Calculated properties

compound; symmetry; system; method; result
Ta2Nb3Au; #65; -; vdW-DF-C09; density of states within about 0.2 eV of the Fermi level 0.950 states/eV per atom
TiNi4Au; F-43m; at 10 GPa; WC; density of states within about 0.2 eV of the Fermi level 0.618 states/eV per atom
In4GaAs4Sb; #160; -; mBEEF; calculated band gap 0.00 eV
CrV2NbN4; #12; -; BLYP; "density of states within about 0.2 eV of the Fermi level 0.519 states/eV per atom; spin polarisation near the Fermi level 9.73 %; largest spin moment on one atom 2.187 μB"
RhLi7; Fm-3m; -; HSE06 hybrid DFT; energy of formation -0.04 eV/atom
Rh2Co3; Fmmm; at 5 GPa; DFT (PBEsol); net moment 1.19 μB/atom
TiBi; #221; -; OFR2; energy of formation 0.03 eV/atom
NbSn4S6Se4; #156; -; HSE06+D3(BJ); calculated band gap 0.00 eV